When Pt12AlSi3 (space group P4/mmm, no. 123) is calculated with r²SCAN, the heat of formation is -0.4 eV atom⁻¹.

When NiAgRh5 (space group R3m, no. 160) is calculated with GGA-PBEsol, the heat of formation is 0.1 eV atom⁻¹.

We ran r²SCAN on CuIn4AlO8 (space group F-43m, no. 216) and found that its heat of formation is -1.8 eV atom⁻¹.

When Nb5Ru (space group P4/mmm, no. 123) is calculated with GGA-PBEsol, the heat of formation is -0.1 eV atom⁻¹.

When MgCr5S8 (space group F-43m) is calculated with MACE-MPA-0 (machine-learned potential), the heat of formation is -0.8 eV atom⁻¹.

We ran GGA-PBEsol on VMnCoPd (space group Pmmm) (remark: doubtful) and found that its heat of formation is -0.1 eV atom⁻¹.

When MgMnSi (space group P4/nmm, no. 129) is calculated with LDA (remark: doubtful: it includes the strain energy of another functional's geometry), the heat of formation is -0.2 eV atom⁻¹.

We ran HSE on Ba6Tc2N6O (space group R-3, no. 148) and found that its heat of formation is -0.9 eV atom⁻¹.

When In5GaP4Sb2 (space group Cm, no. 8) is calculated with MACE-MPA-0 (machine-learned potential), the heat of formation is -0.2 eV atom⁻¹.

We ran LDA on VNi (space group Pm-3m, no. 221) (remark: doubtful) and found that its heat of formation is 0.0 eV atom⁻¹.

When Sb4S2SeTe3 (space group Imm2) is calculated with MACE-MPA-0 (machine-learned potential), the heat of formation is 0.0 eV atom⁻¹.

Experiment gives VC (cubic face-centered, Fm-3m) a formation enthalpy of -24.1 kcal/mol. We ran RPA@r2SCAN on VC (space group Cmcm, no. 63) (remark: doubtful: it includes the strain energy of another functional's geometry) and found that its heat of formation is 0.0 eV atom⁻¹.

When C14H12Ag2F6N4O4 (space group P-1, no. 2) is calculated with rVV10, the heat of formation is -0.6 eV atom⁻¹.

We ran PET-OMat-S (machine-learned potential) on CdScAu (space group P-62m, no. 189) and found that its heat of formation is -0.6 eV atom⁻¹.

We ran r2SCAN+rVV10 on Ir7Ge2Si2 (space group P3m1, no. 156) (remark: doubtful: it includes the strain energy of another functional's geometry) and found that its heat of formation is -0.1 eV atom⁻¹.

We ran GGA-PBEsol on Fe6Co5Ni (space group Immm, no. 71) and found that its heat of formation is 0.0 eV atom⁻¹.

When Ga4P3As (space group I-42m, no. 121) is calculated with GGA-PBEsol, the heat of formation is -0.4 eV atom⁻¹.

We ran PET-OMAD-S (machine-learned potential) on BaAuGa2 (space group Cmcm) and found that its heat of formation is -0.5 eV atom⁻¹.

We ran GGA-PBEsol on Hf3TiRh4As4 (space group Pm, no. 6) and found that its heat of formation is -1.0 eV atom⁻¹.

When BaLa4Y4 (space group I4/mmm, no. 139) is calculated with SevenNet-0 (machine-learned potential), the heat of formation is 0.1 eV atom⁻¹.

We ran r²SCAN on Au5LaS4 (space group P-1) and found that its heat of formation is -0.6 eV atom⁻¹.

We ran vdW-DF2 on AgCuSnTe3 (space group P21/m, no. 11) (remark: doubtful: it includes the strain energy of another functional's geometry) and found that its heat of formation is 0.2 eV atom⁻¹.

When CoPdPt6Ge4 (space group Pm) is calculated with SevenNet-0 (machine-learned potential) (remark: doubtful: it relaxed to a cell whose proportions differ from the given one's by over 8%), the heat of formation is -0.4 eV atom⁻¹.

When Mo2IrCo5 (space group Amm2, no. 38) is calculated with PET-OMat-S (machine-learned potential), the heat of formation is -0.1 eV atom⁻¹.